Simulation summary

* Ga6 S1 Se5 (Cm): r2SCAN+D4 (remark: doubtful) effective mass of electrons 0.15 m_0
* Ge3 Sn1 Te4 (Cm): DFT-r2SCAN (remark: doubtful) effective mass of electrons 0.20 m_0
* InAlSb2 (R3m), -1% uniaxial strain along [0001]: DFT-PBEsol (remark: doubtful: the gap is so narrow that the bands may be inverted) effective mass of electrons 0.02 m_0
* FeAsS (iron arsenide sulfide) (P21/c): rSCAN effective mass of electrons 2.85 m_0
* α-LiAlO2 (R-3m), -0.75% biaxial strain in the (0001) plane: PBE+D4 effective mass of electrons 0.52 m_0
* CrPS4 (chromium phosphorus tetrasulfide) (C2/m), -1.5% biaxial strain in the (001) plane: DFT (LDA) (remark: doubtful) effective mass of electrons 1.51 m_0
* Ge2SSe (P21/m), -2.4% uniaxial strain along [100], other dimensions held: PW91 effective mass of electrons 0.23 m_0
* Cd1 Mg1 Se4 Zn2 (P-42m), +2.4% biaxial strain in the (110) plane, other dimensions held: DFT-PBEsol effective mass of electrons 0.09 m_0
* Hf1 S8 Zr3 (I-42m), at 0.5 GPa: DFT-r2SCAN effective mass of electrons 0.32 m_0
* PbSnO3 (lead metastannate) (Pm-3m), on the lattice of PbTiO3: BLYP effective mass of electrons 0.28 m_0
* SiC (carborundum) (P-6m2), -1% uniaxial strain along [1-100]: GFN1-xTB (tight binding) effective mass of electrons 0.86 m_0 [experimental value: unstrained SiC (alpha, wurtzite, P63mc): electron mass = 0.6 m_e (300 K)]
* Mo3 Te8 W1 (Pmm2), -0.8% biaxial strain in the (010) plane: TASK (remark: doubtful) effective mass of electrons 0.49 m_0
* GaAl3N4 (Pm): DFT-PBEsol effective mass of electrons 0.27 m_0
* BaSrHf2O6 (P4/mmm): vdW-DF effective mass of electrons 0.47 m_0
* Al1 B1 N2 (P-4m2), -1.2% biaxial strain in the (001) plane: DFT (LDA) effective mass of electrons 0.42 m_0
* Ca1 Na2 O4 Zr1 (P1): DFT-PBE (remark: doubtful) effective mass of electrons 1.30 m_0
* O9 Pb3 Ti2 Zr1 (Pmm2), +1% biaxial strain in the (001) plane: DFT-PBEsol (remark: doubtful) effective mass of electrons 1.07 m_0
* Br2 H4 Mn1 O2 (C2/m), +2% uniaxial strain along [010]: r2SCAN+rVV10 (remark: not the ground state; doubtful) effective mass of electrons 1.89 m_0
* WMoS4, sheet, +0.75% biaxial strain in its plane: DFT-PBE effective mass of electrons 0.39 m_0
* Be1 Bi1 Li1 (P4/nmm): PBE+D3(BJ) effective mass of electrons 0.33 m_0
* Ba3 O9 Ti2 Zr1 (Cmmm): WC effective mass of electrons 0.58 m_0
* AlBP2 (P3m1): DFT (LDA) effective mass of electrons 0.42 m_0
* K2 Nb1 O6 Ta1 (P4/mmm): DFT-PBEsol effective mass of electrons 0.38 m_0
* MgScSe2I (I-4m2): DFT (LDA) effective mass of electrons 0.59 m_0
* Al1 Cu1 O8 W2 (P2): DFT-PBEsol (remark: doubtful) effective mass of electrons 2.21 m_0
* Mg1 O2 Zn1 (Pm), -1% biaxial strain in the (010) plane: vdW-DF-cx effective mass of electrons 0.26 m_0
* Sb1 Sc1 Se2 Te1 (R3m): PBE+D3(BJ) (remark: doubtful: the gap is so narrow that the bands may be inverted) effective mass of electrons 0.76 m_0
* Ge3Si13 (Cm): DFT-r2SCAN (remark: doubtful) effective mass of electrons 0.29 m_0
* Ge1 N4 Si2 (Imma), -1.6% biaxial strain in the (001) plane: DFT-PBEsol effective mass of electrons 0.32 m_0
* In1 N4 Sc3 (R-3m), -3% uniaxial strain along [0001]: DFT-PBEsol effective mass of electrons 0.43 m_0
* Al2O3 (Pna21), +1.2% biaxial strain in the (010) plane: DFT-r2SCAN effective mass of electrons 0.38 m_0
* Ag1 P2 Y1 Zn1 (P3m1): DFT (LDA) (remark: doubtful: the gap is so narrow that the bands may be inverted) effective mass of electrons 0.33 m_0